DFT-r2SCAN predicts that trigonal V5S6 in #163 (T/K = 600) has a frequency at 50% cumulative lattice thermal conductivity of 75 1/cm and a frequency at 90% cumulative lattice thermal conductivity of 153 1/cm.
DFT-r2SCAN predicts that Sc2O3 in R-3c (at 300 K) has a frequency at 50% cumulative lattice thermal conductivity of 94 1/cm and a frequency at 90% cumulative lattice thermal conductivity of 265 1/cm.